First-principles data

1. Nb3In (space group Pm-3n), W substituting for In, 1 in 8: HISS average DOS within approximately ±0.4 eV of the Fermi level 0.865 states/eV per atom
2. δ3-MoN, aluminum atom occupying a molybdenum lattice site (Al_Mo) (site 1 of 2), 1 in 16: DFT-LDA (remark: doubtful: it includes the strain energy of another functional's geometry) energy of substitution 0.37 eV
3. monoclinic Fe2Bi3SbF16 (space group Cm): DFT (r2SCAN) enthalpy of formation -2.49 eV atom⁻¹
4. tetragonal Be2CuGaS4 (space group I-42m): TASK directionally averaged hole effective mass (harmonic mean) 0.714 m0
5. orthorhombic LaYCo2(010) surface (space group Amm2), 4.0 Å film: DFT (r2SCAN) electron work function 2.68 eV
6. rhombohedral Ta7Nb7V7C12P2 (space group R3), far pair: revTPSS average DOS within approximately ±0.4 eV of the Fermi level 0.495 states/eV per atom
7. orthorhombic Pd3Ag4(010) surface (space group Immm), 4.0 Å film: DFT (r2SCAN) average DOS within approximately ±0.2 eV of the Fermi level 0.483 states/eV per atom
8. trigonal Ni2AgAl3(11-20) surface (space group P3m1), 4.2 Å film: DFT (r2SCAN) γ_surf 1.52 J m⁻²
9. tetragonal MgY2Pd3Al4 (space group P-4m2), neutral palladium-site vacancy (V_Pd) (8-fold site), 40-atom cell: SOGGA11 average DOS within approximately ±0.4 eV of the Fermi level 0.587 states/eV per atom
10. tetragonal HfFe4Ge6(001) surface (space group I-42m), 13.0 Å film: LAK VBM depth below vacuum 5.16 eV
11. tetragonal Ti2PdCu2(110) surface (space group P4/nmm), 6.7 Å film: hybrid DFT (HSE06) average DOS within approximately ±0.2 eV of the Fermi level 0.481 states/eV per atom
12. tetragonal Hf3TaRu2 (space group P4/mmm), neutral antisite ruthenium on the tantalum sublattice (Ru_Ta), 24-atom cell, from the pure elements: vdW-DF2 (remark: doubtful: it includes the strain energy of another functional's geometry) defect formation enthalpy ΔH_f -1.51 eV